{"compound": "Ba2RhPtGa", "space_group": "P4/nmm", "method": "r2SCAN", "unscreened plasma energy of the conduction electrons [eV]": 2.23, "minimum unscreened plasma energy over polarizations [eV]": 1.12, "ħω of the lowest plasmon [eV]": 9.57, "opaque-surface solar absorptance α_sol [%]": 57, "T_vis of a 10 nm film [%]": 39, "hyperbolic bandwidth [eV]": 0.00}
{"compound": "RuTa2B2", "space_group": "No. 127", "method": "r2SCAN", "electronic density of states N(EF) with SO coupling [per eV per atom]": 0.34, "cohesive energy per atom with spin-orbit coupling (SOC) [eV/atom]": 7.43}
{"compound": "K2ReO4", "space_group": "C2/m", "method": "HSE06", "size of the largest magnetic moment inside any rhenium atomic sphere [μB]": 0.30}
{"compound": "Sc6SiAs2Te3", "space_group": "C2/m", "method": "r2SCAN", "remark": "metallic, and in good metals electrons carry most of the heat", "Pugh's ratio B/G": 1.52, "longitudinal elastic wave velocity (vl) [km/s]": 5.37, "transverse sound velocity [km/s]": 3.18, "average sound velocity [km/s]": 3.52, "θD [K]": 369, "minimum lattice thermal conductivity κ_min [W/(m·K)]": 0.81}